DFT results

Within SG4, the (11-20) surface of GeC (P-6m2, hexagonal) (film thickness 8.0 Å) is found to have a calculated band-gap energy of 0.00 eV.
The (110) surface of CrIr5 (P4/mmm, tetragonal) (film thickness 3.8 Å) was studied in HISS, where its calculated band-gap energy equals 0.00 eV.
Within HSE06 hybrid DFT, CsAu3Se2 (C2/m, monoclinic) is found to have a calculated band-gap energy of 2.77 eV.
The (11-20) surface of FrKCl2 (R-3m, rhombohedral) (film thickness 7.0 Å) was studied in PBEsol+SOC, where its calculated band-gap energy equals 3.72 eV.
Within vdW-DF2, CrTaF6 (P4/mmm, tetragonal) is found to have a calculated band-gap energy of 0.00 eV.
The (100) surface of CaRh2GaGe (I4mm, tetragonal) (film thickness 6.2 Å) was studied in SG4, where its calculated band-gap energy equals 0.00 eV.
The (110) surface of RuPdGa2 (Fm-3m, cubic) (film thickness 4.3 Å) was studied in HSEsol, where its calculated band-gap energy equals 0.00 eV.
Within HISS, CsLiI2 (P4/nmm, tetragonal) is found to have a calculated band-gap energy of 4.80 eV.
CuC4N2H4Cl2 (C2/m, monoclinic) was studied in HISS, where its calculated band-gap energy equals 3.66 eV.
Within HSE06 hybrid DFT, the (001) surface of GdRu2B2 (Fddd, orthorhombic) (film thickness 7.3 Å) is found to have a calculated band-gap energy of 0.00 eV.
Pb6Te3Se2S (Pmm2, orthorhombic) was studied in HISS, where its calculated band-gap energy equals 0.90 eV.
The (11-20) surface of Zr3Ta2AlC2 (P3m1, trigonal) (film thickness 4.7 Å) was studied in HSE06 hybrid DFT, where its calculated band-gap energy equals 0.00 eV.
The (11-20) surface of Cd2HgZn2Se5 (R3m, rhombohedral) (film thickness 4.2 Å) was studied in SG4, where its calculated band-gap energy equals 1.91 eV.
Zr3ZnO (Cmcm, orthorhombic) was studied in HSE06 hybrid DFT, where its calculated band-gap energy equals 0.00 eV.
Within HSE06 hybrid DFT, MgPbS2 (C2/m, monoclinic) is found to have a calculated band-gap energy of 1.77 eV.
The (001) surface of Nb2Co7 (C2/m) (11.7 Å film) was studied in r2SCAN meta-GGA (remark: doubtful), where its calculated band-gap energy equals 0.00 eV.
Within HSE06 hybrid DFT, CaZnTeO5 (C2/c) is found to have a calculated band-gap energy of 3.87 eV.
The (101) surface of PdNiSn4 (P4/mmm, tetragonal) (film thickness 7.3 Å) was studied in r2SCAN meta-GGA, where its calculated band-gap energy equals 0.00 eV.
The (101) surface of Nb3B2 (P4/mbm, tetragonal) (film thickness 7.2 Å) was studied in HISS, where its calculated band-gap energy equals 0.00 eV. Measurements on bulk Nb3B2 (P4/mbm) find a band gap of 0 eV (metallic, no gap).
Within GW (G0W0@r2SCAN), Ba3SeTe2 (P-3m1) is found to have a calculated band-gap energy of 2.88 eV.
PtNi2Sn4 (R-3m) was studied in HISS, where its calculated band-gap energy equals 0.00 eV.
The (100) surface of TiTaW4 (Cmmm, orthorhombic) (film thickness 4.5 Å) was studied in HSE06 hybrid DFT, where its calculated band-gap energy equals 0.00 eV.
Sc6TeO12 (R-3, rhombohedral) was studied in r2SCAN+D3(BJ)-ATM, where its calculated band-gap energy equals 4.35 eV.
An isolated sheet of SbSeCl (C2/m, monoclinic) (1L) was studied in r2SCAN+D3(BJ)-ATM, where its calculated band-gap energy equals 1.50 eV.